Within DFT-r2SCAN, a neutral vanadium-on-hafnium antisite in Hf2TiVO8 (P2/m) (24-atom cell) is found to have a density of electronic states g(E) within roughly 0.4 eV on either side of the Fermi level of 0.170 states/eV per atom, a spin polarisation in the vicinity of the Fermi level of 99.79 %, a net spin magnetic moment per cell of 3 μB and a maximum spin magnetic moment on a single atom of 0.869 μB.